We ran RPBE on BaNd₂Ti₃O₁₀ (P2₁/m) and found that its high-frequency dielectric constant is 5.28.